Simulation summary

orthorhombic cesium lithium vanadium oxide Cs2LiVO4 (space group Cmc21, #36) by r²SCAN+rVV10 => E_form -2.5 eV atom⁻¹